| crystal | system | theory | density of states within about 0.4 eV of the Fermi energy [states/eV per atom] |
|---|---|---|---|
| fluorite-type CoSi2 | As dopant on a Si site (As_Si), 1 out of 16 | DFT-PBEsol | 0.301 |